Calculated properties

Formula; Space group; System; Method; Remark; Result
CdSc2Se4; Fd-3m; Cd vacancy; r²SCAN+rVV10 with HSE06 band edges; further charges may be stable; "(2+/2−) charge transition level above the VBM 0.23 eV; (2+/2−) charge transition level below the CBM 1.13 eV"
BaLaAuTeSe2; Cmcm; point defect F_Se; r²SCAN+rVV10 with HSE06 band edges; -; "(+/−) charge transition level above the VBM 1.02 eV; (+/−) charge transition level below the CBM 0.74 eV"
KAuSe; Cmcm; As on Se's site; r²SCAN+rVV10 with HSE06 band edges; -; "(+/0) charge transition level above the VBM 0.04 eV; (+/0) charge transition level below the CBM 2.70 eV; (0/−) charge transition level above the VBM 1.40 eV; (0/−) charge transition level below the CBM 1.34 eV"
thorium nitride bromide (ThNBr); P4/nmm; point defect Mn_Th; HSE06 hybrid DFT; -; "(+/0) charge transition level above the VBM 0.21 eV; (+/0) charge transition level below the CBM 3.42 eV; (0/−) charge transition level above the VBM 0.25 eV; (0/−) charge transition level below the CBM 3.38 eV; (−/2−) charge transition level above the VBM 2.54 eV; (−/2−) charge transition level below the CBM 1.08 eV"
monoclinic gallia; -; Ti_Ga-Al_Ga; r2SCAN meta-GGA; -; (+/0) charge transition level above the VBM 2.97 eV
m-zirconium oxide; -; Ta_Zr-N_O; HSE06 hybrid DFT; N_O–Ta_Zr(+6) may not be converged; "(6+/5+) charge transition level above the VBM 0.46 eV; (6+/5+) charge transition level below the CBM 4.75 eV"
Ca2BiO2(AsO4); Cmc21; O vacancy, site 8b at 0.15 0.5 0.75; r²SCAN with HSE06 band edges; further charges may be stable; "(2+/0) charge transition level above the VBM 2.37 eV; (2+/0) charge transition level below the CBM 2.16 eV"
Mg3ZnO4; Pm-3m; point defect V_O, crystallographic site 3d, (x, y, z) = (0.5, 0, 0); r²SCAN with HSE06 band edges; further charges may be stable; "(2+/+) charge transition level above the VBM 1.96 eV; (2+/+) charge transition level below the CBM 2.25 eV; (+/0) charge transition level above the VBM 2.52 eV; (+/0) charge transition level below the CBM 1.69 eV"
HZO (HfZrO4); Pc; Ti_Hf-Al_Zr, chemically ordered alloy; r2SCAN meta-GGA; "the host may rearrange around Al_Zr–Ti_Hf(+1); the host may rearrange around Al_Zr–Ti_Hf(+2)"; (2+/+) charge transition level above the VBM -0.20 eV
Cs5BiMo4O16; C2/c; point defect H_i; r²SCAN with HSE06 band edges; -; "(+/0) charge transition level above the VBM 3.07 eV; (+/0) charge transition level below the CBM 1.80 eV"
RbYO2; R-3m; point defect V_O; r²SCAN with HSE06 band edges; further charges may be stable; "(2+/+) charge transition level above the VBM 2.65 eV; (2+/+) charge transition level below the CBM 2.51 eV; (+/0) charge transition level above the VBM 4.23 eV; (+/0) charge transition level below the CBM 0.93 eV"
Ba3Al4O9; P-1; point defect Si_Al, Wyckoff site 2i, x = 0.26, y = 0.72, z = 0.43; DD-RSH-CAM; further charges may be stable; "(+/0) charge transition level above the VBM 6.55 eV; (+/0) charge transition level below the CBM 0.92 eV"
Nb3Sb2Te5; I-43m; point defect O_Te, Wyckoff 12d, x = 0.25, y = 0.5, z = 0; HSE06 hybrid DFT; -; "(+/0) charge transition level above the VBM 0.41 eV; (+/0) charge transition level below the CBM 0.84 eV; (0/−) charge transition level above the VBM 0.77 eV; (0/−) charge transition level below the CBM 0.48 eV; (−/2−) charge transition level above the VBM 1.20 eV; (−/2−) charge transition level below the CBM 0.05 eV"
Ag2In2TeSe3; C2; point defect N_Te; r²SCAN+rVV10 with HSE06 band edges; -; "(0/−) charge transition level above the VBM 0.05 eV; (0/−) charge transition level below the CBM 0.88 eV"
sinoite (disilicon dinitride oxide); -; point defect N_i; r²SCAN with HSE06 band edges; -; "(+/0) charge transition level above the VBM 1.01 eV; (+/0) charge transition level below the CBM 5.59 eV; (0/−) charge transition level above the VBM 3.35 eV; (0/−) charge transition level below the CBM 3.26 eV; (−/3−) charge transition level above the VBM 4.46 eV; (−/3−) charge transition level below the CBM 2.15 eV"
alpha-silicon nitride; -; point defect Cr_Si, 6c lattice site at (0.08, 0.51, 0) in reduced coordinates; r²SCAN with HSE06 band edges; -; "(2+/+) charge transition level above the VBM 0.06 eV; (2+/+) charge transition level below the CBM 6.07 eV; (+/0) charge transition level above the VBM 0.88 eV; (+/0) charge transition level below the CBM 5.25 eV; (0/−) charge transition level above the VBM 3.37 eV; (0/−) charge transition level below the CBM 2.76 eV"
TbTaO4; C2/c; W on Ta's site; DD-RSH-CAM; 4f levels left out; "(+/0) charge transition level above the VBM 4.25 eV; (+/0) charge transition level below the CBM 2.72 eV; (0/−) charge transition level above the VBM 5.05 eV; (0/−) charge transition level below the CBM 1.92 eV; (−/3−) charge transition level above the VBM 6.45 eV; (−/3−) charge transition level below the CBM 0.52 eV"
baddeleyite-type hafnium dioxide; -; F_i-C_O; PBE0; "C_O–F_i(+3) can rearrange into a lower defect; C_O–F_i(+1) can rearrange into a lower defect; C_O–F_i can rearrange into a lower defect"; (3+/+) charge transition level above the VBM 3.24 eV
quartz (silicon dioxide); P3221; C_O-C_O; HSE06 hybrid DFT; the host may rearrange around C_O–C_O(+2); "(2+/0) charge transition level above the VBM 2.06 eV; (2+/0) charge transition level below the CBM 5.72 eV"
silicon (Si); -; H_i-Sn_Si; HSE06 hybrid DFT; -; "(+/−) charge transition level above the VBM 0.69 eV; (+/−) charge transition level below the CBM 0.46 eV"
Cu2CdGeTeSe3; Cm; In on Cd's site; DD-RSH-CAM; further charges may be stable; "(+/0) charge transition level above the VBM 1.06 eV; (+/0) charge transition level below the CBM 0.00 eV"
chalcopyrite MgSnP2; -; point defect O_P; r²SCAN with HSE06 band edges; -; "(+/0) charge transition level above the VBM 0.71 eV; (+/0) charge transition level below the CBM 1.39 eV; (0/−) charge transition level above the VBM 1.22 eV; (0/−) charge transition level below the CBM 0.87 eV"
cubic yttrium(III) oxide; Ia-3; Al_Y-Al_Y; PBE0; -; "(+/0) charge transition level above the VBM 1.60 eV; (0/−) charge transition level above the VBM 5.58 eV"
orthorhombic ZnSiN2; Pna21; Al on Si's site; HSE06 hybrid DFT; further charges may be stable; "(0/−) charge transition level above the VBM 0.47 eV; (0/−) charge transition level below the CBM 4.36 eV"